r2SCAN predicts that the neutral Ca_i defect in Sr2CaAu4Ga3 (P-4m2) (30-atom cell) has a maximum host-atom displacement of 2.890 angstrom.
r2SCAN gives a neutral Te interstitial in MgCd5Te6 (R3) (24-atom cell) a maximum host-atom displacement of 1.686 angstrom.
r2SCAN predicts that a neutral O interstitial in Ba2Mg3Zn (R-3m) (24-atom cell) has a maximum host-atom displacement of 0.653 angstrom.
r2SCAN+D3(BJ) predicts that the neutral Cu_i defect in Bi2Sb4SeTe8 (P3m1) (45-atom cell) has a maximum host-atom displacement of 0.194 angstrom.
r2SCAN predicts that a neutral Cl vacancy in RbCaCl3 (R3c) (30-atom cell) has a maximum host-atom displacement of 0.493 angstrom.
r2SCAN predicts that the neutral Xe_i defect in Ti2AlSn (P4/mmm) (32-atom cell) has a maximum host-atom displacement of 1.312 angstrom.
r2SCAN gives the neutral Sn_Bi defect in Au2In2SnBi (R3m) (24-atom cell) a maximum host-atom displacement of 0.145 angstrom.
r2SCAN predicts that the neutral Vac_Pt defect (site 2 of 3) in Sr2CaPt7Si2 (C2/m) (36-atom cell) has a maximum host-atom displacement of 0.103 angstrom.
r2SCAN+D3(BJ) predicts that a neutral native vanadium interstitial in Mo3VS6Se2 (Cm) (24-atom cell) (remark: doubtful: the cells may differ in a second way, such as a distortion that only some of them made, so their differences needn't come from the stated change) has a maximum host-atom displacement of 0.932 angstrom.
r2SCAN predicts that a neutral As interstitial in In5GaP4As2 (P3m1) (36-atom cell) has a maximum host-atom displacement of 1.357 angstrom.
r2SCAN predicts that the neutral Hg_i defect in Cd3Hg3SeTe5 (P3m1) (36-atom cell) has a maximum host-atom displacement of 0.116 angstrom.
HSE06 predicts that the neutral S_i defect in Cd3Zn3SSe5 (P1) (24-atom cell) has a maximum host-atom displacement of 1.384 angstrom.
r2SCAN predicts that the neutral Kr_i defect in orthorhombic CsPbCl3 (Pnma) (40-atom cell) has a maximum host-atom displacement of 1.064 angstrom.
PBEsol gives the neutral Gd_i defect in GdSiO (C2/m) (24-atom cell) a maximum host-atom displacement of 1.710 angstrom.
r2SCAN gives a neutral Sb vacancy (next to 1 B) in In4BSb5 (Cm) (30-atom cell) a maximum host-atom displacement of 1.082 angstrom.
r2SCAN predicts that the neutral H_i defect in ordered Ga0.25Al0.75N (I-42m) (40-atom cell) has a maximum host-atom displacement of 0.152 angstrom.